DFT results

LDA gives the tetragonal (P42/nmc) phase of HfO2 doped with Lu on 6.25% of cation sites, with 1.56% of the O sites vacant for charge compensation (coherent with the (111) plane of the polar phase at 0% biaxial strain, in its own most stable orientation, one SQS supercell (Hf30Lu2O63)) (remark: not checked against measurements) a one third of the trace of the optical dielectric tensor of 5.14.

HSE06 gives P42/nmc-phase Hf0.5Zr0.5O2 whose cation sites are 12.5% La and whose anion sites are 6.25% F (cell and ions relaxed to zero stress, single Hf14Zr14La4O60F4 SQS cell) (remark: not checked against measurements; the tetragonal cell is distorted, and is tetragonal only on average) a one third of the trace of the optical dielectric tensor of 4.35.

r2SCAN predicts that the tetragonal P42/nmc phase of Hf0.5Zr0.5O2 with 3.12% of the O sublattice left vacant without charge compensation (coherent with the (001) plane of the polar phase at -2% biaxial strain, in its own most stable orientation, one SQS supercell (Hf16Zr16O62)) (remark: not checked against measurements) has a one third of the trace of the optical dielectric tensor of 5.32.

r2SCAN predicts that selenium-substituted monoclinic Hf0.5Zr0.5O2, space group P21/c, with Se on 1.56% of anion sites (cell and ions relaxed to zero stress, single Hf16Zr16O63Se SQS cell) (remark: not checked against measurements) has a one third of the trace of the optical dielectric tensor of 4.86.